Computed values

[Boltzmann equation in the hybrid HSE06] AgFeS2 (I-42d), temperature: 300 (remark: without scattering by spins): HSE06 lattice thermal conductivity κ_lat at 300 K, averaged over x, y and z = 1.65 W/(m·K), HSE06-BTE phonon thermal conductivity at 300 K, minimised over all directions = 1.46 W/(m·K), anisotropy factor κ_lat(max)/κ_lat(min) at T = 300 K from the BTE with the HSE06 hybrid functional = 1.19
[Boltzmann equation in the hybrid HSE06] GePtS (#29), temperature: 300: HSE06 lattice thermal conductivity κ_lat at 300 K, averaged over x, y and z = 27.5 W/(m·K), HSE06-BTE phonon thermal conductivity at 300 K, minimised over all directions = 23.35 W/(m·K), anisotropy factor κ_lat(max)/κ_lat(min) at T = 300 K from the BTE with the HSE06 hybrid functional = 1.34, HSE06 mean relative line width of the phonon modes at 300 K from the Peierls-Boltzmann equation = 0.25 %, off-diagonal share of the lattice thermal conductivity at 300 K in an HSE06 BTE calculation = 0.18 %
[Boltzmann equation in the hybrid HSE06] GeSiO4 (Cmmm), temperature: 300: HSE06 lattice thermal conductivity κ_lat at 300 K, averaged over x, y and z = 53.6 W/(m·K), HSE06-BTE phonon thermal conductivity at 300 K, minimised over all directions = 41.56 W/(m·K), anisotropy factor κ_lat(max)/κ_lat(min) at T = 300 K from the BTE with the HSE06 hybrid functional = 1.69, HSE06 mean relative line width of the phonon modes at 300 K from the Peierls-Boltzmann equation = 0.71 %, off-diagonal share of the lattice thermal conductivity at 300 K in an HSE06 BTE calculation = 0.68 %
[Boltzmann equation in the hybrid HSE06] zinc-blende GaN (F-43m), temperature: 300: HSE06 lattice thermal conductivity κ_lat at 300 K, averaged over x, y and z = 226.4 W/(m·K), HSE06-BTE phonon thermal conductivity at 300 K, minimised over all directions = 226.37 W/(m·K), anisotropy factor κ_lat(max)/κ_lat(min) at T = 300 K from the BTE with the HSE06 hybrid functional = 1.00, HSE06 mean relative line width of the phonon modes at 300 K from the Peierls-Boltzmann equation = 0.16 %, off-diagonal share of the lattice thermal conductivity at 300 K in an HSE06 BTE calculation = 0.59 % [measured: GaN (P63mc): thermal conductivity 2 W/(cm K) (300 K)]